Q: What does LAK on r2SCAN geometries give for Fd-3m Ge_(1−x)Tl_x with x = 1.56% (6.8×10²⁰ substitutional Tl atoms per cm³) (periodic array of neutral dopants, at the undoped r2SCAN lattice, no spin-orbit coupling, conduction band edge taken at L) (remark: the same calculation in HSE06 missed its lab check)?
A: The increase in the optical absorption threshold energy is 0.432 eV, the free-hole optical mass m_opt is 0.299 mₑ and the unscreened plasma energy ħω_p is 1.77 eV.

Task: estimate the ωB97M-V//ωB97X-D3(BJ) result for the gas-phase electron-impact dissociative ionization e + As(NH₂)₂ → As(NH₂)⁺ + NH₂ + 2e (remark: not checked against measurements).
Answer: thermochemical reaction threshold ΔE(0 K) 10.28 eV

Task: estimate the DFT (r2SCAN) result for an O atom (bonded to 1 In and 2 Ga; to 2 In and 2 Ga without the defect; 2.77 Å from the defect) at an O vacancy holding one H (charge +1; as H on metal; the missing O was bonded to 2 In and 1 Ga; nearest metals In at 2.0 Å, In at 2.1 Å, Ga at 2.8 Å, In at 3.1 Å and Ga at 3.2 Å) in In-Ga-O in the amorphous phase (In:Ga at. ratio 2:1) (remark: such values missed their lab check; a learned potential made the glass; includes a lasting rearrangement of the glass; the sign means little, as η is near 1).
Answer: electric quadrupole coupling constant C_Q of the O-17 nucleus 5.27 MHz and η (EFG) 0.93

Q: What does r2SCAN+rVV10 give for butylphosphonic acid adsorbed on Cu2O(100) with 5.6 bridging OH per nm² (a model of copper's native oxide) (1.43 nm² cell)?
A: The change in surface dipole moment per simulation cell upon adsorption (positive when its positive end faces outward) is 0.17 e Å, the ZPE correction to the adsorption energy is 0.08 eV and the harmonic entropy change of adsorption, ΔS_ads(250 °C, 1 bar) is -241 J/(mol K).

Task: estimate the PBEsol ΔSCF on r2SCAN+rVV10 geometries result for a surface Hf atom (bonded to 6 O, and to O of the adsorbate; 1.1 Å below the adsorbate-free surface's top heavy atom) beside reacted acetic acid (split into C2H3O2 (on Hf) and H (on O)) on surface-hydroxylated m-HfO₂(001) (7.6 OH_br/nm²) (coverage 0.95 per nm²) (remark: its lab check passed, but had no case like this; other products may be lower; less sure for a transition metal in a compound).
Answer: Hf 4f7/2 CLS relative to the substrate component 0.35 eV

Task: estimate the r2SCAN-D4//ωB97X-D3(BJ) result for the gas-phase dissociative ionization e⁻ + TaCl3(OMe) → TaCl2(OMe) + Cl⁺ + 2 e⁻ (remark: not checked against measurements).
Answer: thermochemical reaction threshold ΔE(0 K) 17.44 eV

Task: estimate the rev-vdW-DF2//r2SCAN+rVV10 result for the reaction O-H* + Ru(EtCp)2 → O-Ru(EtCp)* + EtCpH (Ru(EtCp)2 = bis(ethylcyclopentadienyl)ruthenium) at a full inhibitor layer of butyl(dimethylamino)dimethylsilane (bound by SiMe2(nBu)(NMe2) + H* → SiC6H15* + C2H7N; 0.7 per nm²) on methylated amorphous SiO₂ with 2.8 Si-CH₃/nm² and 1.4 OH/nm² (model of SiOCH) (1.45 nm² cell) (remark: not checked against measurements; one patch of a glass that a learned potential made; the slab may have a lower form).
Answer: TS energy relative to separated reactants 2.04 eV, Ea from the adsorbed state 2.68 eV, TS energy on the inhibited surface relative to that on the uninhibited surface, each at its best site 0.84 eV, ΔE_rxn (separated reactants → adsorbed products) 1.17 eV and reaction energy from the separated reactants to the separated products 2.75 eV

Q: What does r2SCAN+rVV10 give for the reaction O-H* + ZrCp(NMe2)3 → O-Zr(NMe2)3* + CpH (first ligand exchange) on hydroxylated monoclinic ZrO₂(1̄11) with 4.5×10¹⁴ cm⁻² bridging OH groups (1.33 nm² cell) (remark: the saddle covers only a later part of the step)?
A: The Bader net atomic charge on the reacting H atom, transition state is 0.47 e and the Bader net atomic charge on the reacting Zr atom, transition state is 2.46 e.